DFT results

With LDA, we obtain for Al2MoTi3 (P4/mmm) an E_form of -0.36 eV atom⁻¹.
Calculations on Ca2MgPt4Ge3 (P-4m2) with PBEsol yield an E_form of -0.82 eV atom⁻¹.
With LDA, we obtain for Ba2HgMoO6 (Fm-3m) an E_form of -2.46 eV atom⁻¹.
Calculations on C2H12F6N6Ti (C2/m) with r²SCAN+D3(BJ) yield an E_form of -1.23 eV atom⁻¹.
With rVV10, we obtain for VTiMoS6 (P3m1) an E_form of -1.07 eV atom⁻¹.
Calculations on CoPt2AgAl4 (Pmmm) with MACE-MPA-0 (machine-learned potential) yield an E_form of -0.61 eV atom⁻¹.
With PBEsol, we obtain for SnBa2STe2Se (Immm) an E_form of -1.17 eV atom⁻¹.
Calculations on Hf2SnO (Cc) with MS-B86bl yield an E_form of -1.32 eV atom⁻¹.